Computed values

According to r2SCAN, tetragonal CuGa3P2Se2 in P-4m2, #115 has a calculated Kane energy of the transition across the least direct gap of 3.11 eV.